Calculated properties

compound; symmetry; case; functional; lowest q = 0 optical phonon frequency ν_opt (minus sign if imaginary) [1/cm]
TlIn₃PAs₃; Amm2; -; PET-MAD-S 1.6 (machine-learned potential); 30.25
ordered GaP₀.₅As₀.₅; P3m1; +2.4% biaxial strain in the (0001) plane, other dimensions held; DFT (PBEsol); 66.18